First-principles data

formula; case; theory; remark; configuration coordinate displacement ΔQ for the 0/-1 transition [amu^½ Å]; largest single-atom relaxation between charge states 0 and -1 [Å]
diamond cubic Si; Zn_Si–Zn_Si, net magnetization 2 μB (q = 0), 1 μB (q = -1); r2SCAN; "the spin is unsure; a lower electronic state was found"; 0.61; 0.04